Simulation summary

Compound	Space group	Method	Formation enthalpy [eV/atom]
ZrNi2BeBC	I4mm	r²SCAN	-0.41